First-principles data

Compound	Space group	Case	Method	Calculated VBM–CBM gap [eV]
CaBaF2Br2	No. 99	in the unit cell of BaSrF2Br2	revTPSS	4.76
MoCd3N4	No. 31	-	HISS	3.07
AlIrMnTa	No. 216	-	r²SCAN50	3.54
InCuAg2	No. 47	-	PBEsol	0.00